Computed values

| Formula | Symmetry | System | experiment | Method | Remark | Result |
|---|---|---|---|---|---|---|
| portlandite (CaH2O2) | - | N_O center, 1 in every 12 substituted | - | r2SCAN+rVV10 | - | total spin magnetic moment of the cell 1 μB; maximum spin magnetic moment on a single atom 0.613 μB |
| monoclinic zirconium(IV) oxide | - | - | formation enthalpy = -1097.5 kJ/mol, or -3.7915 eV/atom (baddeleyite, 298.15 K) | vdW-DF-cx | - | formation energy per atom -3.68 eV atom⁻¹ |
| Co | Fm-3m | (111) surface, 8.1 Å film | - | DFT (PBE) | - | mean density of states in a window of roughly ±0.2 eV centred on EF 0.813 states/eV per atom; spin polarization around the Fermi energy -63.63 %; maximum spin magnetic moment on a single atom 1.722 μB |
| Si3GeSn2 | Imm2, orthorhombic | Vac_Sn[0] center (next to 2 Si and 2 Sn), 30-atom host supercell, chemical potentials taken from the elemental phases | - | SevenNet-0 (machine-learned potential) | doubtful: it relaxed to a cell whose proportions differ from the given one's by over 8% | formation energy E_f 0.96 eV |
| cubic boron monophosphide | - | (110) facet, 6.4 Å thick film | - | r2SCAN+D3(BJ) | - | electron affinity (EA) 5.10 eV |
| wurtzite GaAs | P63mc | neutral As vacancy, 36-atom cell | - | DFT-LDA | - | average outward breathing displacement of the defect's nearest neighbours -0.264 Å; largest displacement magnitude among host-lattice atoms 0.591 Å |
| ZrGa3 | - | (100) film, thickness ≈ 10 Å, Cd substituted for the outermost Ga | - | DFT (PBE) | - | E_vac − EF 4.09 eV |
| beta-tritin tetranitride | - | (0001) facet, 6.9 Å thick film | - | r2SCAN meta-GGA | - | surface energy 1.78 J m-2 |
| MgSiO3 | C2/m | (001) surface, 5.5 Å film | - | revPBE | - | electron affinity (EA) 3.27 eV |
| ordered In0.625Ga0.375Se0.625S0.375 | P1, triclinic | - | - | PBE+D3(BJ) | - | unit cell dimension a 3.867 Å; lattice parameter b 6.715 Å; c 16.67 Å |
| ordered W0.5Mo0.5Se0.5Te1.5 | Pm, monoclinic | - | - | DFT-LDA | - | hole effective mass (harmonic mean over directions) 1.752 m0 |
| Co2NiSi6 | P-3m1, trigonal | As_Si center (next to 4 Co), 1 in every 24 substituted | - | r2SCAN+SOC | doubtful: it includes the strain energy of another functional's geometry | energy of substitution 1.00 eV |
| SnGe3 | P3m1 | (11-20) surface, 4.2 Å film, hydrogen-capped | - | DFT (PBEsol) | - | slab thickness between the outermost non-H nuclei 2.145 Å; shortest distance between non-H atoms 2.425 Å |
| RbScO2 | P6_3/mmc, hexagonal | Ca_Sc center, 12.5% Ca-doped, under -4.5% (0001) epitaxial strain | - | DFT (PBE) | doubtful | total spin magnetic moment of the cell 0.003 μB; maximum spin magnetic moment on a single atom 0.000 μB |
| ordered AgCl0.5I0.5 | P4mm, tetragonal | - | - | GFN1-xTB (tight binding) | - | cell volume per atom 25.9 Å³/atom |
| diamond cubic elemental silicon | Fd-3m, cubic | (001) facet, 8.2-Å-thick slab passivated with hydrogen | bulk Si (Fd-3m): smallest direct gap = 3.4 eV (300 K) | HSE06@PBE | - | calculated smallest direct gap 2.164 eV |
| SnCuO2 | P4mm, tetragonal | sheet, 4 monolayers | - | PBEsol+D3(BJ) | - | mean density of states in a window of roughly ±0.2 eV centred on EF 0.389 states/eV per atom |
| AgAuO | Cmme, orthorhombic | Ag_Au[0] center, simulation box of 24 atoms | - | DFT (PBEsol) | - | average outward breathing displacement of the defect's nearest neighbours 0.041 Å; largest displacement magnitude among host-lattice atoms 0.042 Å |
| BaSrPI | R3m, rhombohedral | (11-20) facet, 4.6 Å thick film | - | HSE06@PBE | - | electron affinity (EA) 1.69 eV |
| ordered MoS1.25Te0.75 | P3m1, trigonal | Vac_S[0] center (site 4 of 5), 36-atom host supercell, chemical potentials taken from the elemental phases | - | PET-OMat-S+D3(BJ) (machine-learned potential) | - | formation energy E_f 3.51 eV |
| ordered MgSn0.5Si0.5N2 | I-4, tetragonal | (100) facet, 11.8 Å thick film | - | DFT (PBEsol) | - | ionization energy 5.26 eV |
| TaNbCN | R3m, rhombohedral | Vac_C[0] center, 28-atom host supercell, chemical potentials taken from the elemental phases | - | rev-vdW-DF2 | doubtful: it includes the strain energy of another functional's geometry | formation energy E_f 1.28 eV |
| ScSbTe3 | P2/m | sheet, 2 layers | - | DFT-LDA | - | ionization energy 5.42 eV |
| Al3PAs2 | Cm, monoclinic | - | - | DFT-LDA | - | calculated widest band gap in the vicinity of the Fermi level 1.432 eV; calculated E_LUMO − E_HOMO 1.432 eV |
| AlGa3N4 | Cm | (010) surface, 4.7 Å film | - | DFT (PBEsol) | - | mean nearest-neighbour (NN) spacing 1.854 Å; vertical distance between the film's topmost and bottommost nuclei 3.269 Å; smallest interatomic separation 1.799 Å |
| Pt10In2AsP | Pmmm | neutral P-on-In antisite, 28-atom cell | - | DFT-LDA | - | average outward breathing displacement of the defect's nearest neighbours -0.026 Å; largest displacement magnitude among host-lattice atoms 0.078 Å |
| Cd3HgZn2S6 | Cm | - | - | r2SCAN meta-GGA | - | unit cell dimension a 15.01 Å; lattice parameter b 4.026 Å; c 9.680 Å |
| anti-rutile dititanium nitride | - | - | a = 4.945, c = 3.034 Å (rutile), density = 4.913 g/cm³ (X-ray density) | DFT (PBE) | - | unit cell dimension a 4.953 Å; c 3.033 Å; ρ 4.898 g/cm³; mean nearest-neighbour (NN) spacing 2.079 Å; smallest interatomic separation 2.079 Å |
| Ga3PAs2 | Imm2, orthorhombic | (100) facet, 3.9 Å thick film | - | PET-OMat-S (machine-learned potential) | - | surface energy 0.48 J m-2 |
| Cd3MgZn2S4Se2 | P3m1, trigonal | - | - | DFT-LDA | - | hole effective mass (harmonic mean over directions) 0.316 m0; mixing energy relative to Cd3Zn3S4Se2 and Cd3Mg3S4Se2 in the P3m1 structure 13.99 meV/atom |
| delta-GaSe | P63mc | sheet, 2 layers | GaSe (phase not stated): electron affinity = 3.35 eV | r2SCAN+D3(BJ) | - | electron affinity (EA) 3.66 eV |
| In2AlSb2As | P3m1, trigonal | (11-20) facet, 4.4 Å thick film | - | DFT (PBEsol) | - | surface energy 0.44 J m-2 |